- L12 Ag3In, (110) biaxial strain, ε∥ = +1.5%, ε⊥ = 0: DFT (PBEsol) (remark: without LO-TO splitting) highest optical phonon frequency at Γ 147 cm-1
- Li2MnO6Se in Pnn2, orthorhombic: PBE+U magnetic moment 0.30 μB/atom
- MoS8TaW2 in P3m1, trigonal: GFN1-xTB (tight binding) D(E) averaged from about 0.4 eV below to about 0.4 eV above EF 0.237 states/eV per atom
- chalcopyrite N2NaP in I-42d, tetragonal, (001) biaxial strain, ε = -0.8%: DFT (PBEsol) E_strain 0.961 meV per atom, average in-plane stress (tensile positive) -1.694 GPa
- ordered MgS0.5Se0.5 in P-4m2, tetragonal, (001) biaxial strain, ε∥ = +2%, ε⊥ = 0: DFT (PBEsol) lowest zone-center optical phonon frequency (negative if imaginary) 104.3 cm-1, average high-frequency dielectric constant 4.466, directionally averaged long-wavelength refractive index 2.113, birefringence (ne − no) -0.002
- PtS2Se2Zr, freestanding sheet, isotropic in-plane strain of +1.5%: DFT (PBEsol) (remark: doubtful) E_vac − E_CBM 4.83 eV
- Al2Mg3O8Sn in Cm, monoclinic: MACE-MPA-0 (machine-learned potential) heat of formation -2.72 eV/atom
- MgPbSSe in P4/mmm, tetragonal: HSEsol (remark: doubtful: so small a gap may close between the k-points) calculated VBM–CBM gap 0.04 eV